## single adsorbed silver atom on (111)-oriented copper strained 1.5% in biaxial tension
r²SCAN+rVV10 results
distance to the nearest Cu atom (at the easiest hop's saddle): 2.48 Å
height above the clean surface's outermost atom (at the easiest hop's saddle): 2.03 Å
Bader charge (at the easiest hop's saddle): 0.01 e
magnitude of its Hirshfeld spin moment (at the easiest hop's saddle): 0.00 μB